Computed values

LaAg3 (Cmcm); DFT-r2SCAN; unscreened intraband plasma energy 4.05 eV; lowest of the three principal unscreened plasma energies 2.76 eV; lowest plasmon frequency 9.34 eV; plasmonic FOM (−Re ε/Im ε) at 633 nm 0.65; solar energy absorption of an opaque layer 37 %; VLT (10 nm film) 36 %